DFT results

An O atom (bonded to 1 Ga and 2 Zn; to 1 In, 1 Ga and 2 Zn without the defect; 3.84 Å from the defect) at interstitial H (charge -1; as a hydroxyl; nearest metals Ga at 2.3 Å, Ga at 2.5 Å, In at 2.7 Å, In at 2.9 Å and Ga at 2.9 Å) in a-InGaZnO4 model prepared by cooling at 3 K/ps was studied in LAK on r²SCAN geometries (remark: such values missed their lab check; a learned potential made the glass; it may ionize in a larger cell; metals trap two of the electrons, and in HSE06 such forms are almost never as stable as charge +1; includes a lasting rearrangement of the glass), where its quadrupole coupling C_Q of ¹⁷O equals 4.96 MHz.